low-density non-crystalline InGaZnO4 (mass density 5.53 g/cm³), O atom (neighbours Ga at 1.83 Å (which has 4 O), In at 2.13 Å (5 O), In at 2.13 Å (5 O)), undefected host, quenched structure no. 4, broadening width 1 eV, energies corrected to reproduce the experimental peak in ZnO by LAK with a full core hole on r2SCAN geometries (remark: not checked against measurements; a learned potential made the glass) => oxygen K-edge photoabsorption cross section at peak 1 of 3 1.04 Mb, σ_peak (O K-edge, 2nd of 3 peaks) 0.89 Mb, O K-edge XANES peak cross-section (peak 3 of 3) 0.38 Mb